In the lab, BaICl (Pnma) shows a density of 4.6 g/cm³ (Eu-doped). Within r2SCAN+rVV10, BaICl (Pnma) is found to have a D_calc of 4.84 g/cm3, an E_hull (compound itself excluded from the hull) of -46 meV per atom and a cohesive energy per atom of 4.28 eV atom⁻¹.